First-principles data

Ir₂CrGaO₈ (Immm, #71) / r²SCAN / crystal density 8.568 g/cc / mean nearest-neighbour distance 1.936 Å / lattice parameter a 6.147 Å / lattice constant b 6.290 Å / unit-cell parameter c 6.357 Å / mean separation ⟨d⟩ between gallium and its 6 closest neighbors 1.971 Å
CaCu₂ (Imma, #74), with the lattice vectors of CaAu₂ / PET-OMat-S (machine-learned potential) (remark: without LO-TO splitting) / highest optical phonon frequency at Γ 171 cm^-1